First-principles data

bare α-Al2O3(0001), band of the Si-O stretch of O bonded to three Al and Si (mixed with the symmetric Al-O stretch of O bonded to three Al and Si; one mode per cell) at the reacting site after the step SiMe3Cl → SiMe3* + Cl*, 1.4 nm² cell by GGA-PBEsol (remark: not checked against measurements; other bonds also changed, which the equation doesn't show; the product may have lower forms) => infrared intensity per cell for polarization perpendicular to the surface 98 km/mol
clean NiSi(010) (Pnma setting, b the shortest axis), surface Ni atom (bonded to 4 Si, and to Cl of the adsorbate; 0.1 Å above the adsorbate-free surface's top heavy atom) beside intact adsorbed SiCl2, coverage 0.89 per nm² by PBEsol ΔSCF on r²SCAN+rVV10 geometries (remark: its lab check passed, but had no case like this; the thin slab distorts; the surface is metastable, as it has a lower form; its calibration, in a metal, may not carry over; at best metastable, as a reacted form is lower) => Ni 2p3/2 binding energy (referenced to the Fermi level, calibrated to one measured line) 852.79 eV
Ca-doped zinc-blende Zn0.67Mg0.33O (4.17% of cations replaced), stress-free, one quasi-random Zn30Mg16Ca2O48 cell by DFT-LDA (remark: not checked against measurements) => lattice parameter a 4.520 Å
amorphous HfO2 with a surface OH density of 6.7 nm⁻², reaction O-H* + Si2Cl6 → O-Si(SiCl3)Cl2* + HCl (first ligand exchange; SiCl3 = trichlorosilyl), 1.19 nm² cell by HSE06-D3(BJ)//r²SCAN+rVV10 (remark: not checked against measurements; one patch of a glass that a learned potential made) => reactant adsorption energy (negative if bound) -1.94 eV, reaction energy at the best site found, after byproduct desorption and relative to the separated reactants -1.28 eV
diamond-cubic germanium, nearest-neighbor S(Ge)–B(Ge) pair, net spin 0 μB at charge +1 and 1 μB at charge 0 by r2SCAN meta-GGA (remark: such energies were too low in their lab check) => photon energy of vertical emission on electron capture at charge +1, if radiative 0.24 eV, vertical absorption energy for exciting a valence band electron to the defect at charge +1 0.21 eV
hydroxylated monoclinic ZrO2(001), with 7.5 bridging OH per nm², after replacing 5.6 OH per nm² by Br, reaction OH(surface) + HBr(g) → Br(surface) + H2O(g), 1.07 nm² cell by RPA@PBEsol//r²SCAN+rVV10 (remark: not checked against measurements) => avg. reaction energy, zero to current coverage 0.01 eV
Br-covered Rh(111) (4.0 Br atoms per nm² on the terrace), etch step *RhBr2 + *Br → RhBr3(g) (the Rh is an adatom, and takes Br from the terrace), 0.99 nm² cell by rev-vdW-DF2//r²SCAN+rVV10 (remark: not checked against measurements; its electronic state is in doubt; r2SCAN+rVV10's magnetism here may be an artefact; the open-shell product is less sure) => ΔE_des of the gaseous product 5.04 eV
cubic zirconium(III) nitride (ZrN) [Fm-3m, no. 225], Re(i) by r2SCAN meta-GGA => partial charge on rhenium from Bader analysis 0.09 e, local magnetic moment on Re 0 μ_B, trace of the relaxation volume tensor 25.2 Å3, shortest rhenium-nitrogen distance 2.02 Å, shortest rhenium-zirconium distance 2.27 Å
homogeneous gas reaction Ta(CH3O)5 + OH → Ta(CH3O)4(HCHO) + H2O (abstraction route) by PBE0-D3(BJ)//ωB97X-D3(BJ) (remark: the same calculation in ωB97M-V missed its lab check on transition metals' reaction enthalpies) => heat of reaction ΔH at 298 K -102.7 kJ/mol
reaction Ru(Me-amd)2(CO)2* + O* → Ru(CH3NC(CH3)NCH2)(Me-amd)(CO)2* + OH* on Ru(0001), Me-amd: N,N'-dimethylacetamidinate by r²SCAN+rVV10//rev-vdW-DF2 (remark: the same calculation in rev-vdW-DF2 missed its lab check; the barrier may be far too high, as the path may not begin at the reactant's lowest pose) => activation barrier with respect to the separately adsorbed reactants 1.42 eV
the aqueous cleavage of the Ge-Si bond of GeH(OH)2-SiH3 (a cluster model of SiGe) by F⁻ with NH4⁺, 3 further explicit waters, etchant at 1 mol/L, its parts already together, associative path by ωB97M-V/SMD//B3LYP-D4 (remark: this method missed its lab check) => ΔG of the product complex vs. separated reactants (25 °C) 20.0 kJ/mol
B4 zinc monoxide, nearest-neighbor H(i)–Si(Zn) pair, net spin 1 μB at charge +2 and 0 μB at charge +1 by DD-r²SCAN (remark: one charge is never the lowest (negative U); the pair isn't bound at some charges; such barriers missed their lab check, and real ones can be far lower) => electron capture barrier E_b (classical, CCD, initial charge state q = +2) 0.07 eV, Marcus activation energy for electron capture by the defect in charge state +2 0.02 eV, non-radiative hole-capture barrier by Marcus theory, starting from charge state +1 0.00 eV
wurtzite AlN [P63mc], Ge on Al's site next to a vacancy of N, net spin 0 μB at charge 0 and 1 μB at charge -1, in a metastable form at charge 0 by DD-r²SCAN (remark: one charge is never the lowest (negative U); from an extrapolated curve; such barriers missed their lab check, and real ones can be far lower) => electron capture barrier E_b (classical, CCD, initial charge state q = 0) 0.12 eV
scandium and vanadium co-doped HfO2, monoclinic P21/c polymorph, 3.12% and 3.12% of cation sites respectively, stress-free, one quasi-random Hf30ScVO64 cell by r²SCAN+rVV10 => effective coordination number (ECN) of O 3.4, average bond length of O 2.113 Å
reaction H3PO4(aq) + Ga(OH)2(OGaCl2(H2O))(H2O)(aq) → P(O)(OH)2(OGaCl2(H2O))(aq) + Ga(OH)3(H2O)(aq), undissociated molecules at 1 mol/L in pure water, no explicit solvent by PBE0-D3(BJ)/SMD//B3LYP-D4 (remark: checked against only a few measurements) => Δ_rG(25 °C) 11.9 kJ/mol
As DB (AsGaIn back-bonded) near Al2O3/In0.5Ga0.5As(001) with As termination, 1.4 Å into the In0.5Ga0.5As from interface 2, the lower As-terminated (001) face of In0.5Ga0.5As against Al2O3, total charge 0, reaction: among the atoms of As-Cl + H2O, a step that breaks As-Cl, Al-O, Al-O and O-H and forms As-O, O-H, O-Al, Al-Cl and Al-O by HISS (remark: one path at one site in one model; a more direct path may be much lower; an end point may not be fully relaxed; the climb out of an intermediate well exceeds this barrier; more than one step, with one saddle converged; not checked against measurements) => backward barrier 0.50 eV
unimolecular decomposition TeCl(NiPr2)⁻ → Cl⁻ + Te(NiPr2) in vacuum by ωB97M-V//ωB97X-D3(BJ) (remark: not checked against measurements) => ΔE of dissociation at 0 K 0.64 eV
clean diamond(100) in the symmetric-dimer (2×1) structure, C atom (in C2H5S; bonded to 3 H and C) of reacted EtSH (split into C2H5S (on C) and H (on C)), coverage 0.99 per nm² by PBEsol ΔSCF on r²SCAN+rVV10 geometries (remark: its lab check passed, but had no case like this; other products may be lower) => C 1s core-level binding energy (CLBE, from the surface's pre-adsorption vacuum level, aligned to one measured peak) 290.34 eV, C 1s binding energy shift relative to the substrate peak -0.72 eV
initially clean Co(0001) after adsorption of 6.3 Cl atoms per nm², reaction 1/2 Cl2(g) → Cl(surface), 0.63 nm² cell by r²SCAN+rVV10 (remark: this method missed its lab check) => avg. reaction energy, zero to current coverage -2.66 eV, average reaction energy from 4.8 per nm² to this coverage -2.64 eV
vacant O site near the interface between SiO2 and relaxed Si0.25Ge0.75(001), 2.9 Å into the amorphous SiO2 from interface 2, at a site bonded to 2 Si, Fermi level at the VBM of Si0.25Ge0.75, against O2 molecules by HISS (remark: one site in one model; not checked against measurements) => E^f (q = +2) 8.71 eV, E^f (q = +1) 8.50 eV, E^f (q = 0) 5.42 eV
SiH2Cl2* dissociation into SiH2Cl* and Cl* on Si-terminated TaSi2(10-12) with 7.9 preadsorbed Br atoms per nm², 1.53 nm² cell by r²SCAN+rVV10//rev-vdW-DF2 (remark: the same calculation in rev-vdW-DF2 missed its lab check on clean surfaces' barriers; the layer has a lower arrangement that the search missed; the surface itself rearranges; the layer rearranges into a higher form than its reference, and a lower one may exist; may include a further rebuilding of the surface; only an estimate, as no saddle converged) => E_TS relative to the gas-phase reactant 2.20 eV
amorphous ternary oxide containing indium and gallium in a mole ratio of 2 to 1, O atom (bonded to 3 In and 1 Ga at 1.96 to 2.25 Å), defect-free, quenched sample 5 by r²SCAN with semicore states (remark: such values missed their lab check; a learned potential made the glass) => ¹⁷O C_Q -2.13 MHz
amorphous ternary oxide containing gallium and zinc in a mole ratio of 2 to 1, O atom (bonded to 2 Ga and 2 Zn; 3.33 Å from the defect) at interstitial H (charge -1; as a hydroxyl; nearest metals Zn at 2.4 Å, Ga at 2.4 Å, Ga at 2.4 Å, Zn at 2.5 Å and Ga at 2.6 Å) by LAK on r²SCAN geometries (remark: such values missed their lab check; a learned potential made the glass; metals trap two of the electrons; includes a lasting rearrangement of the glass) => ¹⁷O C_Q 2.27 MHz
vitreous ZnSnO3, one H2 molecule, at one cell's lowest site, centred 2.42 Å from the nearest atom of the undisturbed glass, closest contact H to O 2.18 Å by PBE0-D3(BJ) on r²SCAN+rVV10 geometries (remark: not checked against measurements; a learned potential made the glass; for the intact gas, which may also react with the glass) => E_sol (vs. free gas, < 0 if bound) 0.12 eV
mono-Cl-terminated Si(111), one Cl per top-layer Si, etch step (*Si)3SiCl + H(g) → (*Si)2SiHCl + *Si• (H• breaking the Si-Si back bond), 1.15 nm² cell by HSE06-D3(BJ)//r²SCAN+rVV10 with a CCSD(T) cluster correction (remark: this method missed its lab check on barriers; semilocal DFT tends to lower or remove radicals' barriers; the saddle may be that of another motion) => activation energy E_a, referenced to the adsorbed state 0.30 eV, relative energy of the transition state, with the separated reactants as zero 0.29 eV, barrier height for the reverse reaction 0.75 eV, maximum energy climb along the reaction path, from any state to a later one 0.30 eV
layered hexagonal (held flat) ZnO with Ca on 8.33% of the cation sites, clamped to the wurtzite phase's (0001) plane at +2% biaxial strain, one quasi-random Zn44Ca4O48 cell by r²SCAN+rVV10 (remark: not checked against measurements) => energy referenced to the wurtzite film 129.0 meV per formula unit
wurtzite gallium mononitride [P63mc, no. 186], nearest-neighbor S(N)–Mn(Ga) pair, charge +1, spin 2, about Cs symmetry, nucleus: N with 4 Ga at 1.96 to 1.98 Å, 2.75 Å from the atom with the most spin by r²SCAN on HSE06 geometries (remark: in a test radical the isotropic part was over 25% off the all-electron value) => a_iso(¹⁴N) 4.04 MHz, dipolar hyperfine coupling T of ¹⁴N (A∥ = A_iso + 2T) 0.53 MHz
amorphous ternary oxide containing indium and zinc in a mole ratio of 5 to 1, O atom (bonded to 4 In at 2.09 to 2.18 Å), defect-free, quenched sample 3 by r²SCAN with semicore states (remark: such values missed their lab check; a learned potential made the glass) => ¹⁷O C_Q 2.03 MHz
amorphous In-Zn oxide (In:Zn = 1:1), O atom (neighbours In at 2.04 Å (which has 5 O), In at 2.12 Å (5 O), In at 2.27 Å (6 O); 3.03 Å from the defect) at an O vacancy (charge +2; the missing O was bonded to 4 In; nearest metals In at 2.6 Å, In at 2.7 Å, In at 2.7 Å, In at 2.8 Å and Zn at 3.4 Å) by HSE06 ΔSCF on r²SCAN geometries (remark: not checked against measurements; a learned potential made the glass; includes a lasting rearrangement of the glass; without the cell's charged background, about 0.2 eV higher per unit of positive charge) => O 1s core-level binding energy shift relative to the O average in the defect-free film 0.27 eV
Mo(C6H6)(CO)3 on Mo(110) with 1.7 preadsorbed C6H6 per nm², 1.75 nm² cell by RPBE//rev-vdW-DF2 (remark: the same calculation in rev-vdW-DF2 missed its lab check on clean surfaces) => chemisorption or physisorption energy (negative if bound) -2.34 eV
Cr at the coincidence interface of Mo(110) with Ta-terminated WC-type TaN(0001), one solute atom per 1.05 nm², matched at 15:14 surface cells, rotated by 0.4°, TaN strained by 1.4% and -0.7% by r2SCAN meta-GGA (remark: not checked against measurements; an idealized interface, with no sites tried inside the TaN) => ΔE_seg for the most stable segregation site, bulk Mo substitutional reference (negative = attractive) -0.10 eV
anatase TiO2 (I41/amd) with F on 3.12% of the O sites (1.8×10²¹ cm⁻³), periodic array of neutral dopants, at the undoped r2SCAN lattice, no spin-orbit coupling by HSE06 on r²SCAN geometries (remark: not checked against measurements) => Fermi velocity relative to that of the undoped band, corrected for supercell zone folding 1.03, band-unfolding weight on the Fermi surface 97 %, relative F weight in the band's Fermi-surface states 0.1 %, band weight on replaced host atom (undoped, at FS) 0.1 %